DFT results

r2SCAN meta-GGA gives Zr6PtO in P-1 a C24 of -17.5 GPa, a C25 of 10.4 GPa, a C26 of -5.2 GPa, a C34 of 4.6 GPa, a C35 of 2.8 GPa and a C36 of 1.8 GPa.
r2SCAN+rVV10 gives RbNa3Tl2I6 in C2/m a rubidium 4p occupation number per atom of 6.0, a DOS-weighted average of E − E_VBM over occupied Rb 4p states of -10.19 eV, a thallium 6s occupation number per atom of 2.0, a DOS-weighted average of E − E_VBM over occupied Tl 6s states of -4.04 eV, a thallium 6p occupation number per atom of 0.9 and an iodine 5p occupation number per atom of 5.6.
r2SCAN+rVV10 predicts that KIF in No. 139 has an electron density-of-states effective mass of 1.0 mₑ, a N_c at 300 K of 2.7e+19 cm⁻³, an energy distance from the lowest conduction band to the next of 3.18 eV, a hole effective mass m_h* of 0.96 mₑ, a hole density-of-states effective mass of 4.3 mₑ and a VB effective density of states at 300 K of 2.2e+20 cm⁻³.
r2SCAN meta-GGA predicts that Y4AlSn3 in No. 25 has an EFG V_zz (Al) of -1.59 ×10²¹ V/m², an EFG asymmetry parameter η at the Al site of 0.97, an Al quadrupolar coupling magnitude of 5.63 MHz and a frequency of the uppermost Al NQR line of 1.50 MHz.
r2SCAN meta-GGA gives WMnFe4 in F-43m a W local moment of -0.84 μB, a Mn local moment of 3.58 μB and a Fe local moment of 2.51 μB.
r2SCAN+U predicts that NiPt(BO3)2 in No. 148 has an oxygen 2p occupation number per atom of 4.9 and a DOS-weighted average of E − E_VBM over occupied O 2p states of -4.12 eV.
r2SCAN+rVV10 shifted to the HSE06 gap predicts that C12H10CuN4O4 in P21/c has a refractive index at 589 nm in a direction 28° from the a axis of 1.68, a refractive index at 589 nm for light polarized along b of 1.91 and a n (λ = 589 nm, E at 22° to c) of 2.00.
r2SCAN shifted to the HSE06 gap gives In3AlO6 in No. 148 a RI at 589 nm (polarization ⊥ c) of 1.97 and a refractive index n in the crystallographic c direction at λ = 589 nm of 1.96.
r2SCAN meta-GGA gives Sr2BiPoO6 in No. 14 an intraband plasma frequency of 2.95 eV, an rms band velocity at the Fermi level of 5.87 ×10⁵ m/s, a figure of merit ρ_0λ of 33.8 ×10⁻¹⁶ Ω m², a minimum plasma frequency of 2.86 eV, a maximum plasma frequency of 3.00 eV and a resistivity scaling figure of merit ρλ for the best axis of 32.5 ×10⁻¹⁶ Ω m².
r2SCAN meta-GGA predicts that Ti3Zn7 in C2/m has a μ_0M_s of 0.028 T and a spin polarisation P(E_F) of -22 %.
r2SCAN meta-GGA gives Mg3CoPt12 in No. 123 a Co–Pt nearest-neighbor distance of 2.73 Å, a distance between nearest platinum atoms of 2.73 Å and a Mg–Pt nearest-neighbor distance of 2.76 Å.
r2SCAN+U predicts that TiVF6 in Fm-3m has an EFG V_zz (Ti) of 0.00 ×10²¹ V/m², an EFG V_zz (V) of 0.00 ×10²¹ V/m², an EFG V_zz (F) of 8.90 ×10²¹ V/m² and an EFG asymmetry parameter η at the F site of 0.00.
HSE06 hybrid DFT gives ZnAl2Br8 in No. 12 a computed minimum direct band gap of 4.60 eV and a computed energy gap including spin-orbit interaction of 4.55 eV.
r2SCAN+rVV10 predicts that K6TeBr4 in No. 63 has a mean net atomic charge of K from Bader analysis of 0.82 e, a mean net atomic charge of Te from Bader analysis of -1.52 e and a mean net atomic charge of Br from Bader analysis of -0.85 e.
r2SCAN+rVV10 gives TlCeH2Br8 in P-1 a density of states at the Fermi level with spin-orbit coupling of 0.41 per eV per atom.
r2SCAN meta-GGA predicts that YMg11In in No. 12 has a hyperbolic window width of 0.00 eV and a mean interband ε″ (800–2500 nm) of 63.
r2SCAN meta-GGA predicts that Sc4NbN5 in No. 71 has a dip position in the reflection spectrum of 480 nm and a reflectivity at the dip wavelength of 14 %.
Experiment gives Ag3CuS2 (jalpaite, I41/amd) a density of 6.93 g/cm³. r2SCAN meta-GGA gives Ag3CuS2 in P1 a distance to the convex hull of 32 meV per atom, an atomization energy per atom of 3.20 eV atom⁻¹ and a density of 5.98 g/cm3.
r2SCAN meta-GGA predicts that MgAu3Zn in P21/m has an interband contribution to ε_2 at 3 eV of 6.8 and an interband contribution to ε_2 at 5 eV of 4.5.
r2SCAN meta-GGA gives La2Ag2O2TeSe in No. 99 an electron density-of-states effective mass of 0.31 mₑ, a N_c at 300 K of 4.4e+18 cm⁻³, an energy distance from the lowest conduction band to the next of 0.75 eV, a hole effective mass m_h* of 0.57 mₑ, a hole density-of-states effective mass of 1.8 mₑ and a VB effective density of states at 300 K of 6e+19 cm⁻³.
r2SCAN+rVV10 predicts that BaLa5S6 in C2/m has a DOS at the Fermi level of 0.48 per eV per atom.
r2SCAN meta-GGA predicts that NdCr4Al8 in No. 139 has a distance between nearest chromium atoms of 2.61 Å, a Cr–Al nearest-neighbor distance of 2.63 Å, a distance between nearest aluminum atoms of 2.72 Å and a Nd–Al nearest-neighbor distance of 3.19 Å.
r2SCAN meta-GGA gives Pd7Pt2In3 in No. 69 an unscreened free-carrier plasma energy ħω_p of 5.02 eV, a minimum principal-axis bare plasma energy ħω_p,min of 4.62 eV, a plasmonic figure of merit −ε′/ε″ at 633 nm of 0.29, an absorptance averaged over the solar spectrum in the opaque limit of 37 %, a T_vis of a 10 nm film of 23 % and a hyperbolic window width of 0.00 eV.
r2SCAN+rVV10 shifted to the HSE06 gap predicts that C16H12O2S in No. 2 has a RI at 589 nm (almost normal to the bc plane) of 1.75, a n (λ = 589 nm, E at 35° to c) of 1.94 and a refractive index n at 32° from [010] (λ = 589 nm) of 2.15.